Calculated properties

monoclinic Ga$_2$O$_3$, Zn incorporated on the Ga sublattice neighboring Si incorporated on the Ga sublattice, charge +1, spin 1/2, on the Ga site with 4 O at a mean 1.84 Å and the Ga site with 4 O at a mean 1.84 Å, about C1 symmetry, nucleus: Si with 4 O at 1.63 to 1.66 Å, part of the defect, 4.72 Å from the atom with the most spin; HSE06; spin-up minus spin-down electron count in the atom's Voronoi cell 0.000 electrons
monoclinic ZrO$_2$ (space group #14), Ti incorporated on the Zr sublattice neighboring F incorporated on the O sublattice, charge 0, spin 1/2, on the O site with 3 Zr at a mean 2.09 Å, about C1 symmetry, nucleus: Zr with 7 O at 2.06 to 2.29 Å, 3.38 Å from the atom with the most spin; PBEsol on HSE06 geometries; spin-up minus spin-down electron count in the atom's Voronoi cell 0.009 electrons
cubic Y$_2$O$_3$ (space group #206), Bi incorporated on the Y sublattice, charge +1, spin 1/2, on the Y site with 6 O at a mean 2.28 Å, about S6 symmetry, nucleus: Y with 6 O at 2.24 to 2.33 Å, 4.03 Å from the atom with the most spin, mean of 6 alike; r2SCAN on HSE06 geometries (remark: this charge is never the stable one); spin-up minus spin-down electron count in the atom's Voronoi cell 0.002 electrons
ordered Hf$_{0.5}$Zr$_{0.5}$O$_2$ (space group #7), Y incorporated on the Zr sublattice neighboring Ti incorporated on the Hf sublattice, polar orthorhombic phase, Hf and Zr in alternate (001) planes, charge 0, spin 1/2, about C1 symmetry, nucleus: Y with 8 O at 2.16 to 3.02 Å, part of the defect, 2.38 Å from the atom with the most spin; HSE06 (remark: a lower, rearranged state exists); spin-up minus spin-down electron count in the atom's Voronoi cell -0.001 electrons; N$_d$↑ − N$_d$↓ in the atom's PAW sphere -0.002 electrons
Si2N2O (space group Cmc21), B on Si's site next to N on O's site, charge 0, spin 1, about C1 symmetry, nucleus: Si with 4 N at 1.70 to 1.80 Å, 1.8 Å from the atom with the most spin; DD-PBE0 on HSE06 geometries; spin-up minus spin-down electron count in the atom's Voronoi cell 0.004 electrons
gallium arsenide (GaAs), vacant Ga site neighboring B incorporated on the Ga sublattice, charge 0, spin 3/2, about Cs symmetry, nucleus: As with 4 Ga at 2.45 to 2.47 Å, 8.35 Å from the atom with the most spin; DD-PBE0 on HSE06 geometries (remark: the ground state is unsure); spin-up minus spin-down electron count in the atom's Voronoi cell 0.042 electrons
alpha-Al$_2$O$_3$ (space group #167), F incorporated on the O sublattice neighboring Cl incorporated on the O sublattice, charge +1, spin 1/2, about C1 symmetry, nucleus: Al with 4 O at 1.77 to 2.01 Å and 1 Cl at 2.18 Å, 2.56 Å from the atom with the most spin; HSE06 (remark: this charge is never the stable one); spin-up minus spin-down electron count in the atom's Voronoi cell 0.234 electrons; site-projected net spin of s character (PAW sphere) 0.052 electrons; p contribution to the site's PAW-sphere spin magnetisation 0.057 electrons; N$_d$↑ − N$_d$↓ in the atom's PAW sphere 0.019 electrons
ferroelectric orthorhombic HfO$_2$, Zr incorporated on the Hf sublattice neighboring Zr incorporated on the Hf sublattice, charge -1, spin 1/2, about C1 symmetry, nucleus: Zr with 7 O at 2.08 to 2.27 Å, part of the defect and with the most spin; HSE06 (remark: the electron may be partly the host's own); spin-up minus spin-down electron count in the atom's Voronoi cell 0.308 electrons; site-projected net spin of s character (PAW sphere) 0.025 electrons; p contribution to the site's PAW-sphere spin magnetisation 0.002 electrons; N$_d$↑ − N$_d$↓ in the atom's PAW sphere 0.216 electrons; f-orbital spin population in the atom's PAW sphere 0.001 electrons
cassiterite (SnO$_2$), Cd incorporated on the Sn sublattice, charge +1, spin 3/2, about C1 symmetry, nucleus: Cd with 6 O at 2.11 to 2.31 Å, part of the defect, 2.3 Å from the atom with the most spin; r2SCAN on HSE06 geometries; spin-up minus spin-down electron count in the atom's Voronoi cell 0.178 electrons
BN (space group F-43m), Ni on B's site, charge -1, spin 1, about Cs symmetry, nucleus: Ni with 4 N at 1.81 to 1.82 Å, part of the defect and with the most spin; PBEsol on HSE06 geometries; spin-up minus spin-down electron count in the atom's Voronoi cell 1.261 electrons
3C-SiC, Cr incorporated on the Si sublattice, 3C polytype, charge +1, spin 1/2, about D2d symmetry, nucleus: Si with 4 C at 1.88 to 1.92 Å, 3.09 Å from the atom with the most spin, mean of 4 alike; r2SCAN on HSE06 geometries; spin-up minus spin-down electron count in the atom's Voronoi cell -0.003 electrons
hexagonal La2O3 (space group P-3m1), Si on La's site next to Y on La's site, charge 0, spin 1/2, about Cs symmetry, nucleus: La with 7 O at 2.39 to 2.88 Å, 3.69 Å from the atom with the most spin, mean of 2 alike; HSE06 (remark: this charge is never the stable one); spin-up minus spin-down electron count in the atom's Voronoi cell 0.117 electrons; site-projected net spin of s character (PAW sphere) 0.001 electrons; p contribution to the site's PAW-sphere spin magnetisation 0.005 electrons; N$_d$↑ − N$_d$↓ in the atom's PAW sphere 0.045 electrons; f-orbital spin population in the atom's PAW sphere 0.011 electrons
Si, Co interstitial defect neighboring substitutional Zn, charge -1, spin 1, about C3v symmetry, nucleus: Si with 4 Si at 2.35 to 2.36 Å, 4.6 Å from the atom with the most spin, mean of 3 alike; HSE06; spin-up minus spin-down electron count in the atom's Voronoi cell 0.007 electrons; site-projected net spin of s character (PAW sphere) 0.001 electrons; p contribution to the site's PAW-sphere spin magnetisation 0.003 electrons
MgO (space group Fm-3m), Rh on Mg's site, charge 0, spin 1/2, about D4h symmetry, nucleus: Rh with 6 O at 2.12 to 2.28 Å, part of the defect and with the most spin; PBEsol on HSE06 geometries; spin-up minus spin-down electron count in the atom's Voronoi cell 0.721 electrons
β-Si3N4 (space group P63/m), Pb on Si's site, charge -1, spin 1/2, about Cs symmetry, nucleus: Si with 4 N at 1.70 to 1.73 Å, 5.89 Å from the atom with the most spin, mean of 2 alike; HSE06 (remark: this charge is never the stable one); spin-up minus spin-down electron count in the atom's Voronoi cell 0.003 electrons; site-projected net spin of s character (PAW sphere) 0.001 electrons; p contribution to the site's PAW-sphere spin magnetisation 0.001 electrons
aluminum nitride (AlN), Ta incorporated on the Al sublattice, charge -1, spin 3/2, about Cs symmetry, nucleus: Al with 4 N at 1.85 to 1.91 Å, 5.25 Å from the atom with the most spin; DD-PBE0 on HSE06 geometries (remark: sensitive to the k-mesh); spin-up minus spin-down electron count in the atom's Voronoi cell 0.014 electrons